PBEsol on rescaled r2SCAN geometries run on TaSi2 (space group No. 180), C interstitial defect, lowest-energy site, C coordinated by 2 Si and 1 Ta, C referenced to diamond (remark: not checked against measurements) finished: solution energy without ZPE correction = 3.46 eV
r2SCAN run on Mo2C (space group No. 60), Sb atom occupying a C lattice site (remark: not checked against measurements) finished: defect formation energy of dissolved Sb, carbon chemical potential from diamond, Sb from its bulk = 7.17 eV
r2SCAN on r2SCAN+rVV10 geometries run on Na2Si2O5 in the amorphous state, one H2 molecule, at the minimum-energy site of one simulation cell, centre 2.47 Å from the closest atom of the guest-free glass, closest contact H···O = 2.36 Å (remark: not checked against measurements; a learned potential made the glass; bonds of the glass change) finished: incorporation energy relative to the isolated gas species (negative if bound) = -0.05 eV
RPBE on r2SCAN geometries run on HfN (space group No. 225), Sb atom occupying a Hf lattice site, element-rich limits at μi = μi(pure element) or where a vacancy formation energy reaches zero, other compounds neglected (remark: not checked against measurements) finished: solution energy of Sb under Hf-rich conditions, relative to bulk Sb = 6.47 eV, solution energy of Sb under N-rich conditions, relative to bulk Sb = 5.70 eV